First-principles data

| Crystal | Symmetry | Case | Functional | Result |
|---|---|---|---|---|
| Ti8N7 | Fm-3m | dilute Cu solute | r²SCAN | dilute heat of solution of Cu 2.56 eV; copper solution energy E_sol at saturation 2.56 eV; volume change per Cu solute atom 0.3 Å^3; enthalpy of solution at saturation relative to that from the pure element 0.00 eV |
| Hf₂S₁₂SnV₅ | P-1, triclinic | - | HSE | computed energy band gap 0.7 eV |